Calculations on Hf2VN4 (P63/mmc) with r²SCAN (remark: the magnetic order is undecided) yield a net magnetic moment of 0.1 μB/atom.
With r²SCAN, we obtain for YNi2Au3 (Pc, #7) a net magnetic moment of 0.0 μB/atom.
With r²SCAN+rVV10, we obtain for Bi2Ni2S5 (P-1, #2) a net magnetic moment of 0.0 μB/atom.
With r²SCAN, we obtain for Mn2IrAl (Pnma) a net magnetic moment of 0.1 μB/atom.
With r²SCAN+rVV10, we obtain for Bi4Fe2O9 (C2, #5) a net magnetic moment of 0.0 μB/atom.
Calculations on CaPt5In2 (I4/mmm) with r²SCAN yield a net magnetic moment of 0.0 μB/atom.
With r²SCAN, we obtain for Sr3Ca2O5 (P-3m1, #164) a net magnetic moment of 0.0 μB/atom.
With r²SCAN, we obtain for SrTa3O4 (Amm2, #38) a net magnetic moment of 0.0 μB/atom.